Computed values

| compound | symmetry | theory | result |
|---|---|---|---|
| TlZnPdF6 | Imma | DFT (r2SCAN) | net magnetic moment μ 0.0 μB per atom |
| (NH3OH)Cl | P21/c | r2SCAN+rVV10 | average volume of nitrogen atoms by Bader partitioning 11.1 Å^3; average volume of hydrogen atoms by Bader partitioning 2.4 Å^3; average volume of chlorine atoms by Bader partitioning 30.3 Å^3; average volume of oxygen atoms by Bader partitioning 14.6 Å^3 |
| NaHg₂MnCl₈ | P1̄, triclinic | r2SCAN+U+rVV10 | 300 K effective density of valence-band states N_V 6.5e+19 cm^-3; ΔE to next VB (same spin) 0.43 eV; depth of the opposite-spin valence-band top below the VBM 0.56 eV |
| vanadium dioxyfluoride | Pnma, orthorhombic | r2SCAN+rVV10 | formation energy -2.7 eV/atom |
| Ca₃PdGa₂ | Pnma, orthorhombic | DFT (r2SCAN) | volume per atom 26 Å³/atom |
| Ca₂IrGa₂ | C2/m, monoclinic | DFT (r2SCAN) | lightness (L*) 77; a* coordinate in CIELAB color space -1; b* value 3; chroma (C*_ab) 3 |
| Y₂Rh₅Zn₂Sb | P4/mbm, tetragonal | DFT (r2SCAN) | calculated E_gap 0.0 eV |
| α-strontium cyanamide | - | DFT (r2SCAN) | average Bader charge of Sr 1.63 e; average Bader charge of C 1.68 e; average Bader charge of N -1.65 e |
| CuMgZnF₆ | P4₂nm, tetragonal | r2SCAN+U | average volume of copper atoms by Bader partitioning 8.8 Å^3; average volume of magnesium atoms by Bader partitioning 4.5 Å^3; average volume of zinc atoms by Bader partitioning 8.6 Å^3; average volume of fluorine atoms by Bader partitioning 13.1 Å^3 |
| Na₂MnSc₂S₆ | C2/m, monoclinic | r2SCAN shifted to the HSE06 gap | refractive index in the long-wavelength limit 2.75; optical permittivity ε_opt 7.54; refractive index at a wavelength of 589 nm 3.10; double refraction at long wavelengths 0.441; birefringence Δn at 589 nm 0.717; direct-transition absorption onset at α = 1 × 10⁴ cm⁻¹ 1.31 eV |
| 4H-copper | P6₃/mmc, hexagonal | DFT (r2SCAN) | maximum ρλ over the transport axes 6.88 ×10⁻¹⁶ Ω m² |
| MnV₂O₄ | P1, triclinic | r2SCAN+U | formation energy -2.4 eV/atom |
| CaNi₂Ge | P6₃/mmc, hexagonal | DFT (r2SCAN) | Ni 3d PDOS per atom integrated over occupied states 9.0; barycentre of the filled part of the Ni 3d band referenced to the Fermi energy -1.90 eV; Ge 4s PDOS per atom integrated over occupied states 1.5; barycentre of the filled part of the Ge 4s band referenced to the Fermi energy -9.49 eV; Ge 4p PDOS per atom integrated over occupied states 3.6; barycentre of the filled part of the Ge 4p band referenced to the Fermi energy -3.57 eV |
| AgIn(SeO₄)₂ | R3̄, rhombohedral | DFT (r2SCAN) | calculated E_gap 2.4 eV |
| Hf₃Ti₃CoTe₂ | P6̄2m, hexagonal | DFT (r2SCAN) | calculated E_g (with SOC) 0.00 eV |
| MoCo₂Zn | Fm3̄m, cubic | DFT (r2SCAN) | Mo 4d PDOS per atom integrated over occupied states 5.6; barycentre of the filled part of the Mo 4d band referenced to the Fermi energy -3.04 eV; Co 3d PDOS per atom integrated over occupied states 7.9; barycentre of the filled part of the Co 3d band referenced to the Fermi energy -2.12 eV; Zn 3d PDOS per atom integrated over occupied states 9.9; barycentre of the filled part of the Zn 3d band referenced to the Fermi energy -7.21 eV |